{"compound": "Mg40Zn7SnN32", "space_group": "Imm2", "method": "r²SCANh", "magnetization M [μB/atom]": 0.00}
{"compound": "(001)-oriented Mg7Tl5 surface", "space_group": "C2/m", "method": "r²SCAN+rVV10", "surface energy σ [J m-2]": 0.56}